Simulation summary

1. a Si dangling bond (backed by two C and one N) with added Br near the interface of nitrided SiO2 on 4H-SiC(11-20), 0.7 Å into the 4H-SiC from interface 2: HISS (remark: one site in one model; the site was built around H, so may be tight; a lower structure may be missing; not checked against measurements) binding energy (positive if bound) relative to a free Br atom (charge 0 before and after) 2.86 eV, binding energy (positive if bound) relative to a free Br atom (Fermi level at the VBM of 4H-SiC) 1.20 eV, binding energy (positive if bound) relative to a free Br atom (Fermi level at mid-gap of 4H-SiC) 2.86 eV, binding energy (positive if bound) relative to a free Br atom (Fermi level at the CBM of 4H-SiC) 2.41 eV
2. a Ga dangling bond (backed by three N) with added Br near the interface of SiO2 on the polar faces of GaN, 0.7 Å into the GaN from interface 1, the Ga face, (0001), of GaN against SiO2: r2SCAN (remark: one site in one model; the site was built around H, so may be tight; a lower structure may be missing; the passivant also bonds to other atoms; not checked against measurements) binding energy (positive if bound) relative to a free Br atom (Fermi level at the VBM of GaN) 0.90 eV